DFT results

Crystal	Symmetry	System	Theory	Remark	Top optical phonon [cm⁻¹]
ordered Cd0.5Zn0.5S	P-4m2, no. 115	at 4.5 GPa	PBE	without LO-TO splitting	317